{"compound": "Cu3Sn", "space_group": "P63/mmc", "method": "LDA", "remark": "doubtful", "DOS within ~0.2 eV of EF [states/eV per atom]": 0.276}